DFT results

Q: What does optB88-vdW give for Cs<sub>2</sub>PdPt<sub>2</sub>S<sub>4</sub> (cesium palladium platinum sulfide) (C2/m, monoclinic)?
A: The electron effective mass m* is 1.64 m₀.

Task: estimate the GGA-PBEsol result for MgSn<sub>2</sub>Br<sub>6</sub> (magnesium tin bromide) (P-31m, trigonal).
Answer: electron effective mass m* 0.33 m₀

Task: estimate the revPBE+U result for TaVNb<sub>2</sub>O<sub>10</sub> (tantalum vanadium niobium oxide) (Pm, monoclinic).
Answer: electron effective mass m* 1.55 m₀

Q: What does GGA-PBEsol give for Cd<sub>6</sub>Te<sub>4</sub>SSe (Cm, monoclinic)?
A: The electron effective mass m* is 0.06 m₀.

Q: What does rSCAN give for YScAl<sub>2</sub>O<sub>6</sub> (yttrium scandium aluminum oxide) (R3, rhombohedral)?
A: The electron effective mass m* is 0.84 m₀.

Q: What does GGA-PBE give for Na<sub>4</sub>MgTe<sub>2</sub>Cl<sub>2</sub> (I4/mmm, tetragonal)?
A: The electron effective mass m* is 0.34 m₀.

Q: What does GGA-PBE give for Hf2TiVO8 (Cm) (remark: doubtful)?
A: The electron effective mass m* is 2.77 m₀.

Task: estimate the PBE+D3(BJ) result for an atomically thin sheet of HfZrTiS6 (R3) (1-layer slab).
Answer: electron effective mass m* 0.50 m₀

Task: estimate the MS2 result for HfTiSiGeO<sub>8</sub> (I-4m2, tetragonal) (remark: doubtful).
Answer: electron effective mass m* 5.71 m₀

Task: estimate the WC result for Zr<sub>2</sub>SnGeO<sub>8</sub> (P2/m, monoclinic).
Answer: electron effective mass m* 0.38 m₀

Q: What does vdW-DF give for LuYO3 (P2/m)?
A: The electron effective mass m* is 0.60 m₀.

Q: What does GGA-PBEsol give for α-PbO2-type silicon dioxide?
A: The electron effective mass m* is 0.41 m₀.
When SiO2 (amorphous) is measured, the electron mass is 0.5 m_e (film, tunnelling effective mass, thermally grown thin oxide, Fowler-Nordheim tunnelling).